DFT results

According to DFT (r2SCAN), the (001) facet of Sc₄CO in Imma has a surface energy of 1.27 J/m².
According to r²SCAN+rVV10, the (100) facet of SrY₂Se₄ in Pnma has a surface energy of 0.65 J/m².
According to r²SCAN+rVV10, the (011̄5) facet of ordered YTe₀.₅S₀.₅ in R3m has a surface energy of 0.94 J/m².
According to DFT (r2SCAN), the (101) surface of Pd21Ge8 in I41/a has a surface energy of 1.41 J/m².
According to DFT (r2SCAN), the (001) facet of Al₂GeO₅ in I4₁/amd has a surface energy of 1.31 J/m².
At the DFT (r2SCAN) level, the (202̄1) facet of Sc₂MgO in P6₃/mmc shows a surface energy of 1.15 J/m².
At the r²SCAN+rVV10 level, the (211) facet of La₂ReO₅ in I4/m shows a surface energy of 1.02 J/m².
According to DFT (r2SCAN), the (131) surface of Y4ZnS2 in Cmcm has a surface energy of 1.04 J/m².
According to r²SCAN+D4, the (112̄0) facet of bismuth arsenide (BiAs) in R3m has a surface energy of 0.70 J/m².
According to DFT (r2SCAN), the (011̄1) facet of PbCu₂SiS₄ in P3₂21 (remark: may be polar) has a surface energy of 0.43 J/m².
At the DFT (r2SCAN) level, the (010) facet of anilite Cu₇S₄ shows a surface energy of 0.41 J/m².
At the r²SCAN+rVV10 level, the (112̄0) facet of CdGaPS in R3m shows a surface energy of 0.74 J/m².